At the r2SCAN-L level, Pt$_3$SO$_3$ [R-3c] (remark: doubtful: it includes the strain energy of another functional's geometry) shows an excess enthalpy over a mechanical mixture of Pm-3n Pt$_3$O$_4$ and Pm-3n Pt$_3$S$_4$ of 52.49 meV per atom.